DFT results

Si(100)-(2×1), with one H on each dimer atom, then modified (added HCl: 1.7 per nm²), recoil ejection of Cl from the surface, kick along the outward normal to the Cl atom, which has 1 Cl-Si bond to the surface and is outermost, 1.18 nm² cell at 0 K
functional: r2SCAN molecular dynamics
remark: this method missed its lab check on differences between elements' cohesive energies; from the kinematics of one elastic head-on hit from behind, so not a sputtering threshold
minimum He ion energy to give the threshold recoil: 13.2 eV
minimum Ne ion energy to give the threshold recoil: 5.22 eV
minimum Ar ion energy to give the threshold recoil: 4.84 eV
minimum Kr ion energy to give the threshold recoil: 5.78 eV
minimum Xe ion energy to give the threshold recoil: 7.21 eV
minimum electron energy to give the threshold recoil: 72.8 keV

bare (100) face of Si0.5Ge0.5 reconstructed into a p(2×2) pattern of tilted dimers, recoil ejection of Ge from the surface, kick along the outward normal to the Ge atom, which has 2 Ge-Ge and 1 Ge-Si bonds to the surface and is outermost, 1.22 nm² cell at 0 K
functional: r2SCAN molecular dynamics
remark: not checked against measurements; from the kinematics of one elastic head-on hit from behind, so not a sputtering threshold
minimum He ion energy to give the threshold recoil: 37.0 eV
minimum Ne ion energy to give the threshold recoil: 10.8 eV
minimum Ar ion energy to give the threshold recoil: 8.00 eV
minimum Kr ion energy to give the threshold recoil: 7.36 eV
minimum Xe ion energy to give the threshold recoil: 7.98 eV
minimum electron energy to give the threshold recoil: 202 keV